Compound, Space group, Case, Functional, Result
TaIrS4, No. 31, +0.8% (001) biaxial strain, PET-MAD-S 1.6+D3(BJ) (machine-learned potential), strain energy Es 1.568 meV/atom; mean biaxial stress (tension positive) 1.627 GPa
Al2CTe, No. 160, uniaxial strain ε = -1% along [1-100], SevenNet-l3i5 (machine-learned potential), strain energy Es 0.639 meV/atom; tension-positive uniaxial stress -1.097 GPa
TaAl, No. 123, uniaxial strain ε = +2% along [001], GGA-PBE, strain energy Es 3.701 meV/atom; tension-positive uniaxial stress 3.706 GPa
Ni2Ge, Pnma, +2.25% shear strain between [010] and [001], GGA-PBE, strain energy Es 0.626 meV/atom; shear stress 0.792 GPa
ordered In0.5Ga0.5As0.5Sb0.5, No. 156, +1% (0001) biaxial strain, PET-MAD-S 1.6 (machine-learned potential), strain energy Es 1.748 meV/atom; mean biaxial stress (tension positive) 0.954 GPa
MgZn2O3, No. 8, "+2.4% biaxial strain parallel to (100), zero out-of-plane strain", GGA-PBEsol, strain energy Es 11.89 meV/atom; mean biaxial stress (tension positive) 6.689 GPa
ordered W0.25Mo0.75Se2, No. 187, "[0001], [11-20] shear strain component = +4.5%", r2SCAN+D3(BJ), strain energy Es 2.037 meV/atom; shear stress 0.661 GPa
ordered Ba0.5Sr0.5ZrO3, No. 38, -3% (010) biaxial strain, PET-OMat-S (machine-learned potential), strain energy Es 25.89 meV/atom; mean biaxial stress (tension positive) -9.843 GPa
cesium copper trichloride, No. 20, -0.5% (001) biaxial strain, BLYP+D3, strain energy Es 0.218 meV/atom; mean biaxial stress (tension positive) -0.250 GPa
PdCr2RuP4, No. 164, -2.4% (0001) biaxial strain, MACE-MPA-0 (machine-learned potential), strain energy Es 10.43 meV/atom; mean biaxial stress (tension positive) -5.095 GPa
MoAl12, No. 204, "uniaxial [111] strain of -3%, laterally clamped", SevenNet-0 (machine-learned potential), strain energy Es 5.326 meV/atom; tension-positive uniaxial stress -3.454 GPa
ordered In0.75Al0.25As, No. 160, -0.8% (0001) biaxial strain, PET-MAD-S 1.6 (machine-learned potential), strain energy Es 1.259 meV/atom; mean biaxial stress (tension positive) -0.975 GPa